DFT results

In experiments on LiMnAs (P4/nmm), the density is 4.02 g/cm³ (LiMnP type, measured density). r²SCAN gives LiMnAs (P4/nmm) a ρ of 4.35 g/cc, a formation energy with respect to competing phases of -58 meV per atom and an atomization energy per atom of 3.27 eV per atom.
the RPA on a second structure type (on r2SCAN's orbitals) predicts that CaNaSb (No. 62) has a ΔE_RPA (ZrBeSi-type phase − this phase) of -30 meV per atom.
r²SCAN predicts that GaAuSiO5 (No. 62) has a heat of formation of -1.72 eV per atom.
r²SCAN gives HoBaLi3O4 (No. 62) (remark: 4f levels left out) a calculated smallest valence-to-conduction band separation at the same k-point of 3.73 eV.
spin-polarised G0W0 from HSE06 predicts that Cr4FeLiS8 (No. 2) (start: HSE06) has a HSE06+G0W0 offset of the lowest empty d level above the conduction band minimum of 0.00 eV.
r²SCAN predicts that Ba3B2 (No. 139) has a ρ of 3.53 g/cc, an atomization energy per atom of 3.78 eV per atom and a DOS at the Fermi level of 0.45 per eV per atom.
r2SCAN+rVV10 gives MoCuS2 (No. 13) a V/N of 15.6 A^3/atom.
r2SCAN+U gives CrCuO4 (No. 63) a magnetic moment per atom of 0.00 μB per atom.
r²SCAN predicts that BeCu3 (No. 225) has a heat of formation of 0.01 eV per atom.
r²SCAN gives AlIn2N2 (No. 166) a heat of formation of -0.48 eV per atom.
r2SCAN+U+rVV10 predicts that Pb4Fe3ScO16B4 (No. 2) has a maximum on-site magnetic moment of 3.96 μ_B, a volume magnetization μ0M of 0.16 T and a min(E_non-FM) − EFM of -26 meV per magnetic atom.
r²SCAN gives Sn4Pa2O9 (No. 1) a ρ of 7.31 g/cc and an atomization energy per atom of 5.88 eV per atom.
r²SCAN predicts that Tl5Au2Tc (No. 11) has a V/N of 25.4 A^3/atom.
r²SCAN predicts that RhBa3As3 (No. 12) has a V/N of 31.4 A^3/atom.
r²SCAN predicts that GaMn2ZrGe (No. 107) has a maximum on-site magnetic moment of 3.39 μ_B, a volume magnetization μ0M of 0.00 T, a magnitude of the spin polarization at the Fermi level of 0.00 % and a min(E_non-FM) − EFM of -36.7 meV per magnetic atom.
r2SCAN+U predicts that Gd3CuO6 (P-1) has a shear modulus μ of 59 GPa and a Young's modulus of elasticity of 155 GPa.
r2SCAN+rVV10 gives Al2AgLiTe4 (No. 7) a magnetic moment per atom of 0.00 μB per atom.
r²SCAN predicts that AlMn4Ti4 (No. 51) has a calculated bandgap energy of 0.00 eV.
r²SCAN predicts that Cd2Cr2C (No. 164) has an incompressibility of 101 GPa.
r2SCAN+rVV10 gives ZrInCuTe4 (No. 156) a ρ of 6.07 g/cc, a formation energy with respect to competing phases of 45 meV per atom, an atomization energy per atom of 3.85 eV per atom and a DOS at the Fermi level of 0.30 per eV per atom.
PBEsol+DMFT at 600 K with a fixed double counting, paramagnetic predicts that Ni8Sr3B8 (No. 2) has a PM-state E_gap (DMFT) of 0.0 eV, a DMFT mass enhancement 1/Z of 1.17, a Sommerfeld parameter γ per f.u. in dynamical mean-field theory (DMFT) of 17.9 mJ/(mol K²), a largest unscreened (instantaneous) local moment along one axis within DMFT of 1.05 μ_B and a largest long-time local moment (z component, paramagnetic DMFT) of 0.05 μ_B.
r²SCAN gives Pd5IrZr2 (No. 123) a ρ of 11.85 g/cc, a formation energy with respect to competing phases of 36 meV per atom, an atomization energy per atom of 5.68 eV per atom and a DOS at the Fermi level of 0.36 per eV per atom.
r²SCAN predicts that HfPbO4 (No. 13) has a heat of formation of -2.32 eV per atom.
r²SCAN predicts that ZnY2GeO6 (No. 88) has a heat of formation of -2.83 eV per atom.
r²SCAN predicts that the (01-12) surface of MnAl9Si2 (P-3m1) has a workfunction of 4.19 eV.
r²SCAN predicts that Os2Re2WC2 (10-11) (No. 194) has a surface energy of 3.70 J m⁻².
r2SCAN+U+rVV10 gives BaFe2O3(OH)2·7H2O (P-1) a shear modulus μ of 9 GPa and a Young's modulus of elasticity of 24 GPa.
r2SCAN+rVV10 predicts that the (331) surface of Ba2AuBi (Fm-3m) has a surface energy of 0.60 J m⁻².
r²SCAN predicts that Mo2YN5 (No. 14) has a magnetic moment per atom of 0.00 μB per atom.
r²SCAN predicts that MnNi4Al6 (Immm) has a heat of formation of -0.53 eV per atom.
r²SCAN predicts that ScCaCF (No. 62) has a V/N of 15.8 A^3/atom.
r²SCAN predicts that RuCa3 (No. 164) has a V/N of 35.8 A^3/atom.